Computed values

Sn3Si6C (space group Imm2), +2% biaxial strain in the (001) plane by DFT (PBEsol) (remark: without LO-TO splitting) -> maximum zone-center phonon frequency (no LO-TO splitting) 467 cm^-1
trigonal TaZr3Ti2N6 (space group P-3m1, #164) by PET-OMat-S (machine-learned potential) (remark: without LO-TO splitting) -> maximum zone-center phonon frequency (no LO-TO splitting) 538 cm^-1
In4NPAs2 (space group Amm2) by DFT (r2SCAN) (remark: without LO-TO splitting) -> maximum zone-center phonon frequency (no LO-TO splitting) 440 cm^-1
tetragonal Al2Se5 (space group I4/m, #87) by PET-MAD-S 1.6 (machine-learned potential) (remark: without LO-TO splitting) -> maximum zone-center phonon frequency (no LO-TO splitting) 420 cm^-1
orthorhombic InGaTe3 (space group Cmc2_1, #36), under uniaxial strain of +4.5% in the [100] direction by rVV10 (remark: without LO-TO splitting) -> maximum zone-center phonon frequency (no LO-TO splitting) 210 cm^-1
K2Na2MgZn3P4 (space group Fmm2), +1% uniaxial strain along [100] by hybrid DFT (HSE06) (remark: without LO-TO splitting) -> maximum zone-center phonon frequency (no LO-TO splitting) 338 cm^-1
rhombohedral In2Ga3Sb3As2 (space group R3m, #160) by DFT (r2SCAN) (remark: without LO-TO splitting) -> maximum zone-center phonon frequency (no LO-TO splitting) 247 cm^-1
monoclinic In2Br4ICl (space group Cm, #8) by r2SCAN+D3(BJ) (remark: without LO-TO splitting) -> maximum zone-center phonon frequency (no LO-TO splitting) 238 cm^-1